First-principles data

| Formula | Symmetry | System | Method | Remark | Result |
|---|---|---|---|---|---|
| monoclinic ZrO$_2$($\bar{1}$11) hydroxylated to 4.5 bridged OH groups/nm² | - | Br atom (bonded to Hf, and to Zr of the surface; accepting an H bond from O; one of 2 alike) of intact adsorbed HfBr4, coverage 0.75 per nm² | HSE06 ΔSCF on r2SCAN+rVV10 geometries | not checked against measurements; a bond of the surface opens | core-level Br 3d5/2 binding-energy shift (relative to Br bonded to Hf in gaseous HfBr4) -2.45 eV |
| hydroxylated bixbyite In2O3(111), with 3.4 bridging OH per nm² | - | Cl atom (in Cl3Hf; bonded to Hf; accepting an H bond from O; one of 2 alike) of reacted HfCl4 (split into Cl3Hf (on In and O) and Cl (on In)), coverage 0.56 per nm² | PBEsol ΔSCF on r2SCAN+rVV10 geometries | not checked against measurements; other products may be lower | core-level Cl 2p3/2 binding-energy shift (relative to Cl bonded to Hf in gaseous HfCl4) -3.40 eV |
| the aqueous cleavage of the Si-C bond of Si(CH3)(OH)2-CH3 (a cluster model of a low-k organosilicate) by acid hydrolysis with H3O⁺ | - | 3 further explicit waters, etchant at 1 mol/L, dissociative path | DLPNO-CCSD(T)/CBS//B3LYP-D4 plus ωB97M-V/SMD solvation | this method missed its lab check; probably too high, as the hydronium must stay beside the bond | Gibbs energy of the reactant complex relative to the separated reactants (25 °C) 31.7 kJ/mol; Gibbs energy of the first transition state relative to the separated reactants (Si-C breaks and H transfer, 25 °C) 171.1 kJ/mol; Gibbs energy of the intermediate relative to the separated reactants (with the bond broken and nothing in its place, 25 °C) 115.9 kJ/mol; Gibbs energy of the product complex relative to the separated reactants (25 °C) -50.6 kJ/mol |
| amorphous GaZnO_x (Ga/Zn = 2/1) | - | O atom (of those within 4 Å) whose 1s level changes most at an O vacancy (charge +2) | r2SCAN ΔSCF | not checked against measurements; a learned potential made the glass; without the cell's charged background, about 0.2 eV higher per unit of positive charge; some sites include a lasting rearrangement of the glass | core-level O 1s binding-energy shift (relative to its element's mean in the defect-free film, mean over 34 sites) 0.41 eV; core-level O 1s binding-energy shift (relative to its element's mean in the defect-free film, lowest of 34 sites) -0.62 eV; core-level O 1s binding-energy shift (relative to its element's mean in the defect-free film, highest of 34 sites) 1.26 eV; core-level O 1s binding-energy shift (relative to its element's mean in the defect-free film, mean over the 14 sites where it's bonded to 2 Ga and 1 Zn) 0.32 eV; core-level O 1s binding-energy shift (relative to its element's mean in the defect-free film, mean over the 3 sites where it's bonded to 2 Ga and 2 Zn) 0.41 eV; core-level O 1s binding-energy shift (relative to its element's mean in the defect-free film, mean over the 9 sites where it's bonded to 3 Ga) 0.76 eV |
| InGaZnO$_4$ in a low-density amorphous state at 5.53 g/cm³ | - | O atom (neighbours Ga at 1.90 Å (which has 5 O), In at 2.06 Å (5 O), In at 2.18 Å (6 O)), defect-free, quenched sample 6, 1 eV broadening, energy scale calibrated to ZnO's measured peak | LAK with a full core hole on r2SCAN geometries | not checked against measurements; a learned potential made the glass | peak cross-section of the O K-edge absorption (1st of 4 peaks) 0.62 Mb; peak cross-section of the O K-edge absorption (2nd of 4 peaks) 0.85 Mb; peak cross-section of the O K-edge absorption (3rd of 4 peaks) 0.75 Mb; peak cross-section of the O K-edge absorption (4th of 4 peaks) 0.38 Mb |
| gaseous (SiMe2OMe)2O | - | name: 1,3-dimethoxytetramethyldisiloxane | G0W0@ωB97X-D3(BJ)//ωB97X-D3(BJ) | - | binding energy of occupied level 13 (counted from the highest, with levels of like energy grouped) 14.4 eV; binding energy of occupied level 14 (counted from the highest, with levels of like energy grouped) 14.6 eV; binding energy of occupied level 15 (counted from the highest, with levels of like energy grouped) 15.1 eV; binding energy of occupied level 16 (counted from the highest, with levels of like energy grouped) 15.5 eV; binding energy of occupied level 17 (counted from the highest, with levels of like energy grouped) 15.9 eV; binding energy of occupied level 18 (counted from the highest, with levels of like energy grouped) 16.3 eV |
| reaction Ru(Me-amd)2(CO)2* → Ru(Me-amd)2(CO)* + CO* on Al-terminated RuAl(100) precovered with 14.9 Al per nm² | - | 1.61 nm² cell, Me-amd: N,N'-dimethylacetamidinate | RPBE//rev-vdW-DF2 | the saddle has no imaginary mode on a rigid slab; the surface itself rearranges; the layer is metastable; an earlier saddle may be higher; it binds differently on the clean surface | energy of the transition state less that on the clean surface, both relative to the gas 1.15 eV |
| one Pb atom on a free-standing InSe monolayer missing one Se atom from its upper face | - | - | RPBE on r2SCAN+rVV10 geometries | the same calculation in r2SCAN+rVV10 missed its lab check | binding energy (at its deepest site, against the free atom, positive if bound) 1.64 eV; energy relative to the free atom (at the transition state for passing through) -0.16 eV; energy relative to an adatom on the pristine sheet (at its deepest site) -0.80 eV; energy relative to an adatom on the pristine sheet (at the transition state for passing through) 0.68 eV |
| amorphous InGaO_x (In/Ga = 1/2) | - | O atom (bonded to 1 In and 2 Ga; 3.98 Å from the defect) at an O vacancy holding one H (charge -1; as H on metal; the missing O was bonded to 2 In and 2 Ga; nearest metals In at 1.8 Å, Ga at 2.0 Å, In at 2.1 Å, Ga at 2.5 Å and Ga at 3.7 Å) | DFT (r2SCAN) | such values missed their lab check; a learned potential made the glass; metals trap two of the electrons, and in HSE06 such forms are almost never as stable as charge +1 | quadrupole coupling C_Q of ¹⁷O 5.13 MHz; field-gradient asymmetry η 0.57 |
| ZrO$_2$ with the monoclinic P21/c structure, Tm acceptors on 6.25% of the cation sublattice, O-site vacancies (1.56%) providing charge compensation | - | stress-free, one quasi-random Zr30Tm2O63 cell | r2SCAN+rVV10 | not checked against measurements | mean optical permittivity 4.81 |
| amorphous In-Ga-Zn oxide (In:Ga:Zn = 1:4:1) | - | O atom (bonded to 3 Ga; to 1 In and 2 Ga without the defect; 2.32 Å from the defect) at an O vacancy holding two H (charge 0; as two H on metals; the missing O was bonded to 1 In, 1 Ga and 2 Zn; nearest metals Zn at 1.9 Å, Zn at 2.0 Å, In at 2.2 Å, Ga at 2.3 Å and Ga at 3.6 Å) | HSE06 on r2SCAN geometries | such values missed their lab check; a learned potential made the glass; includes a lasting rearrangement of the glass | quadrupole coupling C_Q of ¹⁷O 4.13 MHz |
| O3 adsorbed on bare tetragonal SrTiO3(001), SrO-ended | - | coverage 0.83 per nm², intact | r2SCAN+rVV10 | the real surface's reconstruction is left out; at best metastable, as a reacted form is lower in r2SCAN+rVV10 | shortest bond from adsorbate O to surface Sr 2.67 Å; largest change in O-O bond length on adsorption 0.086 Å |
| (100) HfF$_4$ surface | - | ligand transfer F* + SiCl3(CH3) → Cl* + SiFCl2(CH3), which hands Cl to a top Hf atom (originally bonded to 6 F), 1.52 nm² cell | RPBE//r2SCAN+rVV10 | r2SCAN+rVV10 missed its lab check on barriers; a more strongly bound state lies off this path | overall barrier (largest rise from any state to a later one, desorption included) 1.32 eV |
| single Br atom on free-standing graphene with a divacancy whose 4 edge carbons are substituted by N | - | - | r2SCAN+rVV10 | barely checked against measurements | binding energy (at its deepest site, against the free atom, positive if bound) 0.70 eV; energy relative to ½ Br2 (at its deepest site) 0.45 eV; energy relative to an adatom on the pristine sheet (at its deepest site) 0.04 eV |
| HfO$_2$ with the monoclinic P21/c structure, Sr acceptors on 6.25% of the cation sublattice, O-site vacancies (3.12%) providing charge compensation | - | clamped to the polar phase's (111) plane at 0% biaxial strain, in its own lowest orientation, one quasi-random Hf30Sr2O62 cell | DFT-PBEsol | not checked against measurements; the monoclinic phase is strongly distorted | energy relative to the polar Pca21 film 29.6 meV per formula unit |
| wurtzite AlN | P63mc | Sc on Al's site next to a vacancy of Al, in its lowest form at each charge | DD-r2SCAN | not checked against measurements | transition level above valence band (-2/-3) 3.39 eV; pressure coefficient of the transition level's height above the valence band (-2/-3) 6 meV/GPa; pressure coefficient of the transition level's depth below the conduction band (-2/-3) 38 meV/GPa |
| Ti2AlN | P63/mmc | O migration by the interstitial mechanism, at the highest saddle for diffusion within the (001) plane, O next to 2 Al and 1 Ti | DFT (r2SCAN) | - | vibrational energy ħω of O in the fixed host (lower of two modes across the path) 57 meV; vibrational energy ħω of O in the fixed host (higher of two modes across the path) 65 meV |
| otherwise H-covered Ge(001)-2×1 | - | reaction F* + H* → HF(g) (recombinative desorption) at the two atoms of one dimer (Ge-F and Ge-H), 2.56 nm² cell | RPBE//r2SCAN+rVV10 | r2SCAN+rVV10 missed its lab check on barriers | activation barrier 1.61 eV; reverse barrier (from the adsorbed products) 0.47 eV |
| reaction Mo((CH3)3CN)2(N(CH3)2)* → Mo((CH3)3CN)(N(CH3)2)* + (CH3)3CN* on Si-terminated Mo5Si3(110) | - | - | harmonic transition-state theory on rev-vdW-DF2 | this method missed its lab check on barriers | log10 of the forward rate constant in s⁻¹ (200 °C) 11.6; log10 of the forward rate constant in s⁻¹ (300 °C) 11.9; log10 of the forward rate constant in s⁻¹ (400 °C) 12.0 |
| •GeO_3 dangling-bond defect in the near-interface region of a nitrided GeO$_2$/Ge(001) stack | - | 5.1 Å into the amorphous GeO2 from interface 1, total charge 0, reaction: Ge• + HF → Ge-F + H | LC-ωPBE | one path at one site in one model; the released atom ends up bonded, not free; an end point may not be fully relaxed; more than one step, with one saddle converged; not checked against measurements | energy of the transition state relative to the neutral dangling bond alone and HF in the gas 1.51 eV |
| slab model of the tetragonal HfO$_2$ (112) surface (P42/nmc, free-standing, 8 cation layers) | - | indexed on a 3.6 × 3.6 × 5.2 Å cell, with 4 H2O taken up on each face per 36 Å² cell | r2SCAN on r2SCAN+rVV10 geometries | not checked against measurements; it may have no barrier to the lower form; only metastable | energy relative to the bulk monoclinic (P21/c) phase and free H2O at 0 K -30.1 meV per cation |
| In2O3 (Ia-3) with P on 6.25% of the In sites (1.9×10²¹ cm⁻³) | - | periodic array of neutral dopants, site beside 6 O, at the undoped r2SCAN lattice, site symmetry 2, no spin-orbit coupling | TASK on r2SCAN geometries | not checked against measurements; the host is distorted throughout the cell | Fermi level above the conduction band edge (undoped host with as many electrons in rigid bands) 2.217 eV; density of states at the Fermi level (undoped host with as many electrons in rigid bands) 3.8e+21 per eV per cm³ |
| interstitial H near the interface of Al2SiO5 on GaN(0001) | - | 2.4 Å into the GaN from interface 2, the N face, (000-1), of GaN against Al2SiO5, bonded to 1 Ga + 1 N at charge +1, bonded to 2 Ga at charge -1 | hybrid DFT (HSE06) | one site in one model; this method missed its lab check | isotropic H-1 hyperfine coupling of the atom with the most spin (charge state 0) 1143.0 MHz |
| tetragonal Nb$_4$N$_3$ | #139 | substitutional Au impurity at the Nb site (Au$_\text{Nb}$), the lowest of the inequivalent sites | PBEsol on r2SCAN geometries | not checked against measurements | solution energy (against bulk Au and bulk Nb) 3.93 eV |
| ordered Hf$_{0.5}$Zr$_{0.5}$O$_2$ | #65 | substitutional Pt impurity at the Hf site (Pt$_\text{Hf}$) | r2SCAN with HSE06 band edges | spin-orbit coupling matters here, and is left out; less sure for a partly filled d or f shell; a charge may not be stable; the host's gap may be too narrow | transition level above valence band (0/-1) 3.25 eV; transition level below conduction band (0/-1) 2.05 eV; transition level above valence band (-1/-2) 3.39 eV; transition level below conduction band (-1/-2) 1.91 eV |
| CH$_3$CH$_2$CH$_2$N(CH$_3$)CH$_3$* on Al-terminated Ni$_2$Al$_3$(10$\bar{1}$1) | - | - | rev-vdW-DF2 | this method missed its lab check on binding energies | harmonic free energy of adsorption at 10 Pa (200 °C) 0.24 eV; harmonic free energy of adsorption at 10 Pa (300 °C) 0.51 eV; harmonic free energy of adsorption at 10 Pa (400 °C) 0.77 eV |
| HfSiO4 | I41/amd | Sn on Hf's site, net spin 1 μB at charge -1 and 0 μB at charge -2 | HISS | one charge is never the lowest (negative U); such barriers missed their lab check, and real ones can be far lower | classical capture barrier from the configuration-coordinate curves (electron capture at charge -1) 0.18 eV; Marcus capture barrier (electron capture at charge -1) 0.18 eV |
| hydrogen interstitial (H_i) in amorphous Sn-Zn oxide with Sn:Zn = 1:1 | - | mean over sites | DD-PBE0 + transition-state theory with r2SCAN prefactors | a learned potential made the glass; not checked against measurements; only 5 of 18 sites gave a value; in r2SCAN it would probably ionise first at most sites; a larger cell would probably lower r2SCAN's barrier at some sites | log10 of the lowest-barrier hop's rate per second (charge -1, from H on metal to a hydroxyl, at 100 °C) 3.2; log10 of the lowest-barrier hop's rate per second (charge -1, from H on metal to a hydroxyl, at 250 °C) 6.1; log10 of the lowest-barrier hop's rate per second (charge -1, from H on metal to a hydroxyl, at 400 °C) 7.7 |
| missing O atom near the interface of amorphous La$_2$O$_3$ with amorphous SiO$_2$ | - | 3.3 Å into the amorphous SiO2 from interface 1, at a site bonded to 2 Si | hybrid DFT (HSE06) | one site in one model; a metastable level; not converged with the cell's size; this method missed its lab check; includes rebonding | vertical level above valence band of amorphous La2O3 (charge -1 to -2) 4.78 eV; relaxation energy after the vertical transition (charge -1 to -2) 1.36 eV; vertical level above valence band of amorphous La2O3 (charge -2 to -1) 2.08 eV; relaxation energy after the vertical transition (charge -2 to -1) 1.33 eV; mass-weighted displacement ΔQ between the charge states (-1/-2) 4.3 amu^½ Å |
| cubic trimolybdenum silicide (Mo$_3$Si) | #223 | isolated [100] nanowire with a diameter of 0.96 nm, made, 24 atoms per repeat, as Mo18Si6 | DFT (r2SCAN) | magnetic here, unlike the bulk, perhaps spuriously | mean change in bond length on relaxing from the ideal cut -2.4 %; largest distance between nuclei across the wire 8.4 Å |
| exchange reaction RuCl4(g) + Si2H6(g) → RuHCl3(g) + SiH3SiH2Cl(g) | - | - | ωB97X-D3(BJ) (ωB97X-V for some structures) | a ground state's spin is unsure | activation entropy at 298 K and 1 bar (from separated reactants, singlet path) -150.0 J/(mol K); zero-point contribution to the activation enthalpy (from separated reactants, singlet path) 5.8 kJ/mol |
| alpha-cristobalite SiO$_2$ (101) surface, single silanol coverage 4.9 /nm² | - | reaction O-Co(EtCp)* + H2O → O-Co(OH)* + EtCpH (co-reactant's ligand exchange; following O-H* + Co(EtCp)2 → O-Co(EtCp)* + EtCpH; the grafted Co is bonded to one O and one OH of the surface), 1.63 nm² cell | ωB97M-V//r2SCAN+rVV10 | not checked against measurements; its electronic state is in doubt | adsorption energy before reaction (negative if bound) -0.47 eV |